First-principles data

Compound & Space group & System & Theory & Mean atomic volume [A^3/atom] \\
\hline
Hg$_3$SnS$_4$ & Amm2, #38 & - & SevenNet-0 (machine-learned potential) & 28.6 \\
AuCu$_3$Te$_2$ & I4$_1$32, #214 & - & SevenNet-0 (machine-learned potential) & 20.0 \\
Mg$_3$Ni$_2$Y & P6/mmm, #191 & - & PBEsol & 18.1 \\
LiAu$_7$ & I4/mmm, #139 & - & HSE06 & 17.0 \\
InTi$_2$C & R3m, #160 & - & SevenNet-l3i5 (machine-learned potential) & 15.3 \\
ScBN$_2$ & P3m1, #156 & - & WC & 10.0 \\
Sn3Ge2SiN8 & R3m & +1% uniaxial strain along [1-100] & HSE06 & 11.1 \\
GaCuBeSe$_3$ & Cc, #9 & (001) biaxial strain, ε = +1% & r2SCAN & 20.5 \\
Au$_5$Hf$_3$ & P4/mmm, #123 & - & r2SCAN & 18.5 \\
Al$_8$As$_3$Sb$_5$ & R3m, #160 & R3m-ordered, unlike-pair fraction 25% & PBEsol & 26.9 \\
NiMg$_4$STe$_4$ & I$\bar{4}$, #82 & - & PBEsol & 29.1 \\
Cd$_2$Si & Fm$\bar{3}$m, #225 & - & LAK & 23.4 \\